Formula; Space group; System; Theory; Remark; Result; measured
Bi2FeO6 (bismuth iron oxide); P42/mnm; (101) surface; r2SCAN meta-GGA; -; γ_surf 0.7 J/m²; -
Sr3Er2O5Cl2(001) slab; I4/mmm; atoms: as cut; r2SCAN meta-GGA; 4f levels left out; "ionization potential (semilocal DFT) 6.03 eV; electron affinity at the semilocal level 1.97 eV"; -
K2CdTe2; Ibam; neutral Te vacancy, Te-rich; r²SCAN+rVV10; -; formation enthalpy 2.6 eV; -
CaNb2O6; Pmma; -; HSE06 hybrid DFT; -; computed band gap 3.7 eV; -
BaCu2O2; I41/amd; (100) surface; HSE06, as a correction to r²SCAN+rVV10; -; "HSE06 ionization potential of the most stable surface 4.10 eV; electron affinity χ calculated with HSE06 1.49 eV"; -
YPS; Pnma; -; DD-RSH-CAM with spin-orbit coupling; -; computed band gap 0.9 eV; -
garnet-type Ca3In2Ge3O12; -; point defect V_O^{0}, O-rich regime; r2SCAN meta-GGA; -; formation enthalpy 4.2 eV; -
Ag2CdGeTe2Se2; C2; -; r2SCAN meta-GGA; -; "modulus of elasticity in shear 14 GPa; E-modulus 38 GPa"; -
Cu2MgSiTe3S(001) slab; Cm; alternate slab termination; r²SCAN+rVV10; may be polar; γ_surf 0.8 J/m²; -
MgZnS2 (magnesium zinc sulfide); P-4m2; -; r²SCANh; -; average volume per atom 21 A^3/atom; -
Pb8Sn7TaTe16 (lead tin tantalum telluride); Cm; -; r²SCAN+rVV10; -; bulk modulus 37 GPa; -
orthorhombic zinc germanium nitride; Pna21; -; a calculation of effective masses (r²SCAN on HSE06's structure, without spin-orbit coupling); -; "energy of the lowest opposite-spin conduction state above the conduction band minimum 0.00 eV; energy separation to the next conduction band at the CBM 2.53 eV; minimum splitting between the top two valence bands near the VBM 0.00 eV; m_h* along the lightest direction 0.80 mₑ; maximum eigenvalue of the hole effective-mass tensor 2.38 mₑ; energy separation between the VBM and the opposite-spin valence band edge 0.00 eV"; -
LiCu15Ga16Te16S16; P1; -; r²SCANh; -; "computed electronic band gap E_g with SOC included 1.62 eV; density ρ 5.30 g/cm3; formation energy with respect to competing phases 42 meV atom⁻¹"; -
Ni-Pt-Sn compound Ni2PtSn4; C2/m; -; r²SCAN+rVV10; -; total magnetic moment per atom 0.0 Bohr magnetons per atom; -
Ba-Ca-Bi compound BaCaBi; I4/mmm; -; r²SCAN+rVV10; -; "density ρ 5.50 g/cm3; formation energy with respect to competing phases -56 meV atom⁻¹; E_coh 3.38 eV atom⁻¹; electronic DOS g(E_F) 0.13 per eV per atom"; -
Ta-V-Ir compound Ta2VIr; Fm-3m; (331) surface; r2SCAN meta-GGA; -; γ_surf 3.0 J/m²; -
Ba2AlGe2 (barium aluminum germanide); Immm; (100) surface; r2SCAN meta-GGA; -; γ_surf 0.8 J/m²; -
BaLaGaO4 (barium lanthanum gallium oxide); P212121; -; a fit to the RPA's screening (on r²SCAN's bands); -; reciprocal screening length 1.40 Å⁻¹; -
In2GeI8; C2/m; point defect Zn_In; the study of a defect (r²SCAN+rVV10, against HSE06's band edges, with one trapped carrier's self-interaction removed); -; E_f(defect) at E_F = (E_V + E_C)/2 for the most favorable chemical potentials 0.38 eV; -
Rb2TiSi6O15; Cc; (111) surface; r2SCAN meta-GGA; may be polar; γ_surf 1.4 J/m²; -
TiVC2 (titanium vanadium carbide); R-3m; -; DFT (PBEsol); -; "modulus of elasticity in shear 218 GPa; E-modulus 525 GPa"; -
Sr-Bi compound Sr4Bi3; I-43d; (110) surface; DFT (PBEsol); -; γ_surf 0.6 J/m²; -
Hf4GeC2; Cmcm; -; r2SCAN meta-GGA; -; "elongation of the equilibrium crystal shape 1.11; flatness of the minimum-surface-energy crystal shape 1.03; percentage of total facet area from the dominant form in the equilibrium morphology 54 %; area-averaged γ of the equilibrium crystal shape (ECS) 1.99 J/m²; E_form (5 nm NP) -0.634 eV atom⁻¹; sphericity of the Wulff shape 0.89"; -
BaSrTa2O7 (barium strontium tantalum oxide); Immm; -; r²SCAN+rVV10; -; "density ρ 7.39 g/cm3; formation energy with respect to competing phases -8 meV atom⁻¹; E_coh 7.09 eV atom⁻¹"; -
scheelite-type barium tungstate; I41/a; -; a search for surface states (r²SCAN); -; "computed energy depth to which empty surface states extend into the bandgap 0.01 eV; computed extension of filled surface states into the gap from the valence band edge 0.11 eV; computed total in-gap energy width of surface states 0.13 eV"; -
La5C2Cl9; P-1; -; r2SCAN meta-GGA; -; ΔH_f -2.3 eV atom⁻¹; -
CdInPS; R3m; -; r2SCAN meta-GGA; -; average volume per atom 26 A^3/atom; -
NbRhTe5; Cmcm; -; r²SCAN+rVV10; -; total magnetic moment per atom 0.0 Bohr magnetons per atom; -
cadmium indium sulfide; Fd-3m; -; r²SCAN+rVV10; -; "energy separation to the next conduction band at the CBM 0.50 eV; minimum splitting between the top two valence bands near the VBM 0.00 eV; m_h* along the lightest direction 1.44 mₑ; maximum eigenvalue of the hole effective-mass tensor 1.44 mₑ; energy separation between the VBM and the opposite-spin valence band edge 0.00 eV; vertical energy spacing from the valence band edge to the next band below 0.41 eV"; hole mass = 0.3 m_e
Mg2CdZn2Te5 (magnesium cadmium zinc telluride); C2; -; r²SCAN+rVV10; -; "modulus of elasticity in shear 17 GPa; E-modulus 45 GPa"; -
Ga2BiP; I-42d; interstitial Ca; a hydrogen-like model (on r²SCAN+rVV10's band mass); a hydrogen-like estimate; "position of the defect's donor level below E_CBM 0.00 eV; trap depth of the deepest defect level, relative to the nearest band edge 0.01 eV"; -
Mn2Ga2Si (manganese gallium silicide); P-3m1; -; r2SCAN meta-GGA; -; ΔH_f -0.1 eV atom⁻¹; -